Calculated properties

* Ba1 Ca1 In2 Rh4 in P2/m, +3.6% (001) biaxial strain, out-of-plane dimension fixed: DFT-r2SCAN electronic DOS in a window of about ±0.2 eV centered on the Fermi energy 0.728 states/eV per atom, mean in-plane stress σ_∥ (positive = tensile) 4.817 GPa
* TiAuAl in P63/mmc, -1.5% biaxial strain in the (10-10) plane: DFT-HSE06 electronic DOS in a window of about ±0.2 eV centered on the Fermi energy 0.604 states/eV per atom, strain-induced change in total energy 6.118 meV atom⁻¹, mean in-plane stress σ_∥ (positive = tensile) -3.951 GPa
* Al4 Co1 Cu1 Pt2 in Cmmm: DFT-r2SCAN electronic DOS in a window of about ±0.2 eV centered on the Fermi energy 0.387 states/eV per atom
* Ir3Co4Rh in P4mm, at 6 GPa: optB88-vdW electronic DOS in a window of about ±0.2 eV centered on the Fermi energy 1.355 states/eV per atom, spin polarisation near the Fermi level -17.71 %, maximum site-projected spin moment 1.623 μB
* Au1 Cu1 Zn2 in Pmmn, biaxially strained by -2.4% in the (001) plane: r2SCAN+SOC electronic DOS in a window of about ±0.2 eV centered on the Fermi energy 0.277 states/eV per atom
* MoIr2Co in Cmcm, +0.75% biaxial strain in the (001) plane: SG4 electronic DOS in a window of about ±0.2 eV centered on the Fermi energy 0.870 states/eV per atom, strain-induced change in total energy 2.954 meV atom⁻¹, mean in-plane stress σ_∥ (positive = tensile) 4.823 GPa
* IrSi in Pm-3m: DFT-r2SCAN electronic DOS in a window of about ±0.2 eV centered on the Fermi energy 1.122 states/eV per atom, ⟨v_F⟩ 3.327 10⁵ m/s
* Ti3WAl2 in P4/mmm: r2SCAN-L electronic DOS in a window of about ±0.2 eV centered on the Fermi energy 0.645 states/eV per atom
* A15 V3Pt in Pm-3n, biaxially strained by -1% in the (001) plane: DFT-r2SCAN electronic DOS in a window of about ±0.2 eV centered on the Fermi energy 1.347 states/eV per atom, strain-induced change in total energy 4.223 meV atom⁻¹, mean in-plane stress σ_∥ (positive = tensile) -5.037 GPa
* Cu7 Ni3 in C2/m: SOGGA11 electronic DOS in a window of about ±0.2 eV centered on the Fermi energy 0.616 states/eV per atom
* Al1 Cu3 Ni1 in I4mm: DFT-HSE06 electronic DOS in a window of about ±0.2 eV centered on the Fermi energy 0.310 states/eV per atom
* 1T-tantalum diselenide: rev-vdW-DF2 electronic DOS in a window of about ±0.2 eV centered on the Fermi energy 0.514 states/eV per atom, ⟨v_F⟩ 5.335 10⁵ m/s, VRH shear modulus G 30.99 GPa, modulus of elasticity (Hill average) 75.01 GPa, stiffness matrix element C11 140.1 GPa, stiffness matrix element C12 24.61 GPa
* Ag2 Au5 Mn1 in I4/mmm: DFT-HSE06 electronic DOS in a window of about ±0.2 eV centered on the Fermi energy 0.238 states/eV per atom, spin polarisation near the Fermi level 2.94 %, maximum site-projected spin moment 4.542 μB
* Ti4V5 in I4/mmm: DFT-PBEsol electronic DOS in a window of about ±0.2 eV centered on the Fermi energy 1.859 states/eV per atom
* Ta2Pt in I4/mmm: DFT-PBEsol electronic DOS in a window of about ±0.2 eV centered on the Fermi energy 0.951 states/eV per atom, ⟨v_F⟩ 3.962 10⁵ m/s, stiffness matrix element C11 380.7 GPa, stiffness matrix element C12 159.6 GPa, stiffness matrix element C13 185.1 GPa, stiffness matrix element C33 416.2 GPa
* Ag2 Co1 Y3 in P4/mmm: DFT-PBEsol electronic DOS in a window of about ±0.2 eV centered on the Fermi energy 0.763 states/eV per atom, spin polarisation near the Fermi level -0.56 %, VRH shear modulus G 31.96 GPa, modulus of elasticity (Hill average) 84.59 GPa, stiffness matrix element C11 121.5 GPa, stiffness matrix element C12 50.23 GPa
* HfNb2P in Cmcm: DFT (LDA) electronic DOS in a window of about ±0.2 eV centered on the Fermi energy 0.465 states/eV per atom
* Ca2 N3 P1 Sn1 Zr1 in Pm: DFT-r2SCAN electronic DOS in a window of about ±0.2 eV centered on the Fermi energy 0.027 states/eV per atom
* Al1 Rh2 Ta1 in P4/mmm, -3% [110] uniaxial strain, lateral dimensions fixed: rev-vdW-DF2 electronic DOS in a window of about ±0.2 eV centered on the Fermi energy 0.487 states/eV per atom, ⟨v_F⟩ 6.138 10⁵ m/s, strain-induced change in total energy 15.00 meV atom⁻¹, uniaxial stress (+ tensile, − compressive) -11.26 GPa
* CoPtNi2Al4 in P4mm: MS0 electronic DOS in a window of about ±0.2 eV centered on the Fermi energy 0.402 states/eV per atom, spin polarisation near the Fermi level -3.02 %, maximum site-projected spin moment 0.938 μB
* NaCl-type lutetium bismuthide, uniaxial strain ∥ [001]: -0.5%: rev-vdW-DF2 electronic DOS in a window of about ±0.2 eV centered on the Fermi energy 0.149 states/eV per atom, strain-induced change in total energy 0.312 meV atom⁻¹, uniaxial stress (+ tensile, − compressive) -0.705 GPa
* Ge1 Pt3 Sc1 in P4mm: DFT (LDA) electronic DOS in a window of about ±0.2 eV centered on the Fermi energy 0.365 states/eV per atom
* Nb4Mo3Ir2 in P-3m1: DFT (LDA) electronic DOS in a window of about ±0.2 eV centered on the Fermi energy 0.931 states/eV per atom
* Ni2In in Cmcm, +1.5% uniaxial strain along [100]: DFT (LDA) electronic DOS in a window of about ±0.2 eV centered on the Fermi energy 0.713 states/eV per atom
* Hf2Ir2Co2ZnIn in P-4m2: TPSS electronic DOS in a window of about ±0.2 eV centered on the Fermi energy 0.329 states/eV per atom, spin polarisation near the Fermi level 74.13 %, maximum site-projected spin moment 0.786 μB
* Ba2Ir4In3Ga in P-4m2: DFT-r2SCAN (remark: doubtful) electronic DOS in a window of about ±0.2 eV centered on the Fermi energy 0.443 states/eV per atom
* Ga3 Hf1 Pd4 in R-3m: WC electronic DOS in a window of about ±0.2 eV centered on the Fermi energy 0.507 states/eV per atom
* YZn2Ga6 in P6/mmm: DFT-PBEsol electronic DOS in a window of about ±0.2 eV centered on the Fermi energy 0.429 states/eV per atom
* Ca4 Cu1 Pd1 Zn2 in P-6m2: r2SCAN+D3(BJ) electronic DOS in a window of about ±0.2 eV centered on the Fermi energy 0.659 states/eV per atom, VRH shear modulus G 12.79 GPa, modulus of elasticity (Hill average) 33.90 GPa, stiffness matrix element C11 67.72 GPa, stiffness matrix element C12 43.40 GPa, stiffness matrix element C13 14.74 GPa
* Ag3BiSe4 in C2/m: DFT-PBEsol electronic DOS in a window of about ±0.2 eV centered on the Fermi energy 0.385 states/eV per atom
* N2 Nb1 Ta3 Zr2 in P4mm, +1.6% (001) biaxial strain, out-of-plane dimension fixed: DFT-HSE06 electronic DOS in a window of about ±0.2 eV centered on the Fermi energy 0.472 states/eV per atom
* Cr1 Mg1 O3 in Cmcm: DFT-PBEsol electronic DOS in a window of about ±0.2 eV centered on the Fermi energy 0.729 states/eV per atom, spin polarisation near the Fermi level 98.83 %, maximum site-projected spin moment 1.876 μB